DFT-HSE06 gives a tellurium dopant on a selenium site (TeSe) (2-fold site) in Ga5P3Se3 [Pm, no. 6] (1 in 9) a substitution energy E_sub of 0.66 eV.

r2SCAN+rVV10 predicts that Sc2Co3Ga [P63/mmc, no. 194] (remark: doubtful: it includes the strain energy of another functional's geometry) has an enthalpy of formation of -0.45 eV per atom.

DFT-HSE06 gives a (110) slab of Mg5Pd4Sn [P4/mmm, no. 123] (4.4 Å film) a calculated band-gap energy of 0.00 eV.

DFT-HSE06 predicts that Ag5ZnP [P4/mmm, no. 123] has a calculated band-gap energy of 0.00 eV.

DFT-r2SCAN predicts that a (010) slab of imiterite Ag2HgS2 (3.9 Å film) has an electron affinity χ of 3.93 eV.

SevenNet-0+D3(BJ) (machine-learned potential) predicts that ordered InTe0.5Se0.5 [P-3m1, no. 164] has a Hill shear modulus of 7.15 GPa, a Young's modulus (Voigt–Reuss–Hill average) of 19.80 GPa, a C11 of 51.05 GPa, a C12 of 23.80 GPa, a C13 of 15.24 GPa and a C33 of 48.74 GPa.

DFT-r2SCAN gives CsGaSe2 [C2/c, no. 15] an enthalpy of formation of -1.17 eV per atom.

MS0 predicts that hexagonal titanium diboride has a mean density of states in a window of roughly ±0.2 eV centred on EF of 0.137 states/eV per atom.

DFT-r2SCAN gives an arsenic dopant on a silicon site (AsSi) (13-fold site) in Zr5Si4 [P63/mcm, no. 193] (1 in 16) a mean density of states in a window of roughly ±0.4 eV centred on EF of 0.441 states/eV per atom.

DFT-PBEsol gives the (001) surface of Hf2Au8Zn [Immm] (19.0 Å film) a work function of 4.27 eV.

HISS gives a neutral S interstitial in Nb6InS8 [P3] (30-atom cell) (remark: doubtful: the average over energy may be far from the value at the Fermi level itself, and can even change the other way) a mean density of states in a window of roughly ±0.4 eV centred on EF of 0.089 states/eV per atom.

DFT-PBEsol predicts that a (010) slab of ordered Cd0.5Zn0.5S0.5Se0.5 [Pm, no. 6] (6.0 Å film) has an IP of 5.97 eV.

DFT-HSE06 gives the (111) surface of Na2PdH6 [Fm-3m] (8.3 Å film) an electron affinity χ of 2.07 eV.

DFT-r2SCAN predicts that a neutral Ge vacancy (site 2 of 2) in Sr2AuGe3 [Fmmm] (24-atom cell, from the pure elements) has a formation energy of 1.53 eV.

rSCAN predicts that a gallium dopant on an aluminum site (GaAl) in Cu2Sb-type manganese aluminum germanide [P4/nmm, no. 129] (1 in 8) has a mean density of states in a window of roughly ±0.4 eV centred on EF of 0.362 states/eV per atom, a spin polarization near EF of 29.13 %, a M_tot per cell of 19.08 μ_B and a largest single-site spin moment (m_max) of 2.636 μ_B.

DFT-r2SCAN predicts that a neutral Hf vacancy in HfPd2In [P4/mmm] (32-atom cell) has a mean outward relaxation of the nearest neighbours around the defect of 0.154 Å and a largest displacement magnitude among host-lattice atoms of 0.171 Å.

DFT (LDA) gives a neutral F vacancy (6-fold site) in Cs2HgF5 [P4/mmm] (32-atom cell) a mean density of states in a window of roughly ±0.4 eV centred on EF of 0.391 states/eV per atom.

DFT (LDA) predicts that the (111) surface of L12 PtNi3 [Pm-3m] (6.2 Å film) has a work function of 5.60 eV.

PBEsol+D3 gives CdSr2Ca2O5 [Cm] a calculated band-gap energy of 2.56 eV.

DFT-HSE06 gives a silicon dopant on an aluminum site (SiAl) in Au2Zn2Al [P2/c, no. 13] (1 in 6) a mean density of states in a window of roughly ±0.4 eV centred on EF of 0.250 states/eV per atom.

DFT-PBEsol predicts that a (100) slab of SrScAs [I4/mmm, no. 139] (6.6 Å film) has a work function of 3.03 eV.

DFT-r2SCAN predicts that a neutral vacant silicon site (VSi) (site 2 of 2) in keatite (silica) (36-atom cell, Si-rich) has a formation energy of 16.57 eV.

DFT-r2SCAN predicts that Se substituting for Te (next to 2 Cd and 2 Hg) in Cd2HgZnTe4 [Amm2] (1 in 16) has a calculated widest DOS gap near the Fermi level EF of 0.657 eV and a calculated gap between the highest occupied and lowest unoccupied levels of 0.657 eV.

DFT-PBEsol predicts that an iridium dopant on a platinum site (IrPt) (4-fold site) in Ba2Pt3AuGa4 [P-4m2, no. 115] (1 in 12) has a mean density of states in a window of roughly ±0.4 eV centred on EF of 0.552 states/eV per atom.